First-principles data

[r2SCAN meta-GGA] Ba2CaRuSb3 (Cmce, no. 64): net spin moment = 0.00 μB/atom
[r2SCAN meta-GGA] Fe2TaAl (Cm) (remark: the magnetic order is undecided): net spin moment = 0.00 μB/atom
[r2SCAN+rVV10] K3MnCrO8 (R3m, no. 160): net spin moment = 0.00 μB/atom
[r2SCAN meta-GGA] MgHf3Mo (P4/mmm): net spin moment = 0.00 μB/atom
[r2SCAN meta-GGA] Y9C (Cmcm): net spin moment = 0.23 μB/atom
[r2SCAN+U] LiCa2CuNi6O16 (P1, no. 1) (remark: the magnetic order is undecided): net spin moment = 0.04 μB/atom
[HSE06 hybrid DFT] MgBe3GeB3P3O18 (P-6c2, no. 188): net spin moment = 0.00 μB/atom
[r2SCAN meta-GGA] alpha-KAlH4: net spin moment = 0.00 μB/atom